With DFT (PBE), we obtain for tetragonal TiNbLi2 (P4/mmm) (remark: doubtful: the cell and its end members may not have kept one structure) a ΔH_mix relative to NbLi (Pm-3m) and TiLi (Pm-3m) of -15.86 meV/atom.